Calculated properties

the aqueous cleavage of the Si-Si bond of SiH3-SiH3 (a cluster model of silicon) by HF2⁻ with NH4⁺, 3 further explicit waters, etchant at 1 mol/L, its parts already together, associative path / LC-ωPBE-D3(BJ)/SMD//B3LYP-D4 (remark: this method missed its lab check) / Gibbs energy barrier at 25 °C (largest rise from the reactants or any minimum reached first) 114.7 kJ/mol / log10 of the Eyring rate per bond in s⁻¹ (25 °C, 1 mol/L of preassociated etchant) -7.3
unsupported 8-cation-layer (101) slab cleaved from ferroelectric o-ZrO₂ (Pca21), polar axis: c, positive face: 1 × (O → N) per cell, negative face: 1 × (O → F) per cell, cell area: 37 Å² / LDA on r²SCAN+rVV10 geometries (remark: not checked against measurements) / surface energy (mean of both faces, relative to the crystal and free HF and NH3 and H2O at 0 K) 1.91 J/m² / energy relative to the bulk monoclinic (P21/c) phase and free HF and NH3 and H2O at 0 K 592.9 meV per cation / energy of the crystal that it was cut from relative to the bulk monoclinic (P21/c) phase 40.1 meV per cation / energy change from the bare film (per pair of charges put on the faces, taking up HF and NH3 and giving off H2O, negative if favorable) -0.519 eV / vacuum level at the polarization's positive face minus that at its negative face -0.91 eV